Computed values

W diffusion in Cu (bulk)
functional: PBEsol
remark: the same calculation in r2SCAN missed its lab check
activation energy including any defect formation: 2.36 eV